First-principles data

PBEsol on HSE06 geometries gives arsenic at the nitrogen position in β-Si3N4 (charge -1, spin 1/2, on the N site with 3 Si at a mean 1.74 Å, about C1 symmetry, nucleus: N with 3 Si at 1.71 to 1.76 Å, 1.76 Å from the atom with the most spin) (remark: this charge is never the stable one; the sign means little, as η is near 1) a CQ(¹⁴N) of 1.35 MHz.